amorphous InGaZnO4 of low density (5.53 g/cm³), O atom (bonded to 2 Ga and 1 Zn at 1.87 to 1.93 Å), defect-free, quenched sample 2 by HSE06 on r2SCAN geometries (remark: such values missed their lab check; a learned potential made the glass) -> quadrupole coupling C_Q of ¹⁷O 4.76 MHz